Simulation summary

Within HSE06 ΔSCF on r2SCAN+rVV10 geometries, a Cl atom (bonded to Al, and to Zn of the surface) of intact adsorbed AlMe2Cl on pristine surface of amorphous InGaZnO$_{4}$ (coverage 0.86 per nm²) (remark: not checked against measurements; one small patch, and a learned potential made the glass; at best metastable, as a reacted form is lower) is found to have a core-level Cl 2p3/2 binding-energy shift (relative to Cl bonded to Al in gaseous AlMe2Cl) of -0.10 eV.